Simulation summary

gaseous Mo(N(CH3)2)Cl4 was studied in ωB97X-D3(BJ), where its dipole moment equals 5.18 D. gaseous CuFCl (name: chlorofluorocopper) was studied in ωB97M-V without VV10//ωB97X-D3(BJ), where its dipole moment equals 0.13 D.